Calculated properties

Ca2Ga3Al, (010) film, about 9 Å thick (on the ordered crystal's own axes), with Ge for the outermost Al
functional: PBEsol
electron work function: 3.73 eV